Simulation summary

formula	symmetry	system	method	remark	result
PtSTe	Cm, no. 8	-	HSE06+D3(BJ)	-	D(E) averaged from about 0.4 eV below to about 0.4 eV above E_F 0.177 states/eV per atom
two-layer pseudowollastonite (CaO₃Si)	-	point defect Sc_Ca (site 1 of 2), 1-in-6 replacement	mBEEF	-	calculated maximum gap around the Fermi energy 5.291 eV; calculated HOMO-LUMO gap 0.437 eV
(0001)-oriented GeIrZn₂ surface	P6₃/mmc, no. 194	t_film = 4.1 Å	DFT-r2SCAN	doubtful	work function Φ 3.57 eV
In2Al2N3P	Pm	neutral N vacancy (site 1 of 3), 32-atom cell	DFT-PBEsol	-	D(E) averaged from about 0.4 eV below to about 0.4 eV above E_F 0.130 states/eV per atom
Au₄InPd₂Sn₇	P1, no. 1	-	PET-OMAD-S (machine-learned potential)	doubtful: the cell and its end members may not have kept one structure	excess enthalpy over a mechanical mixture of C2/m PdAu₂Sn₄ and C2/m PdAu₂In₄ 3.651 meV atom⁻¹
CaN₄Si₂Zn	I-4, no. 82	neutral point defect V_Si (site 1 of 2), 40-site supercell, all Δμ = 0 relative to the elemental phases	BLYP+D3	doubtful: it includes the strain energy of another functional's geometry	formation energy 9.29 eV
tetragonal HfO₃Sr	-	point defect Ti_Sr, 1-in-8 replacement	DFT-HSE06	doubtful: it includes the strain energy of another functional's geometry	substitution energy 3.23 eV
Nb6CN2	P-31m	-	DFT-r2SCAN	-	ΔH_f -0.91 eV per atom
GaSb	R-3m, no. 166	neutral point defect Ga_Sb, 28-site supercell, μ_Ga at the Ga-rich limit	r2SCAN+D3(BJ)-ATM	-	formation energy 0.79 eV
Mo₇Pt₃W₂	Pm, no. 6	-	DFT-r2SCAN	-	D(E) averaged from about 0.4 eV below to about 0.4 eV above E_F 0.769 states/eV per atom
ClPZn₂	I-42d, no. 122	-	DFT-HSE06	-	atomic volume 22.5 Å³ per atom
B₄Co₂FeNi	Pm, no. 6	point defect C_B (site 3 of 4), 1-in-16 replacement	AM05	-	D(E) averaged from about 0.4 eV below to about 0.4 eV above E_F 0.419 states/eV per atom